Simulation summary

Q: What does MVS give for CaHgBr₂ [R3̄m]?
A: The mean electron effective mass is 0.46 m_e.

Q: What does PBEsol+U+D3(BJ) give for Li₅AgO₄ [C2/m]?
A: The mean electron effective mass is 0.96 m_e.

Q: What does r2SCAN+rVV10 give for W₄S₆TeSe [Pm]?
A: The mean electron effective mass is 0.41 m_e.

Q: What does LDA give for SrCa₂N₂ [P3̄m1]?
A: The mean electron effective mass is 0.26 m_e.

Q: What does r2SCAN+D4 give for In3Ga3SeTe5 [Cm]?
A: The mean electron effective mass is 0.22 m_e.

Task: estimate the GGA-PBEsol result for HfZr₃Pt₄Al₂Bi₂ [C2].
Answer: mean electron effective mass 0.69 m_e

Q: What does GGA-PBEsol give for Rb₂KCu₃P₂ [R3̄m]?
A: The mean electron effective mass is 0.45 m_e.

Task: estimate the rev-vdW-DF2 result for Sn₅S₂Se₈ [C2/m] (remark: doubtful).
Answer: mean electron effective mass 0.29 m_e

Task: estimate the r²SCAN result for W₄Te₅S₃ [Cm] (remark: doubtful).
Answer: mean electron effective mass 0.57 m_e

Task: estimate the HSE result for SrAg₂Te₂ [I4/mmm].
Answer: mean electron effective mass 0.23 m_e

Task: estimate the r2SCAN+D3(BJ) result for RbAg2Cl3 [Immm].
Answer: mean electron effective mass 0.37 m_e

Task: estimate the HISS result for La₂GeI₂ [R3̄m].
Answer: mean electron effective mass 0.41 m_e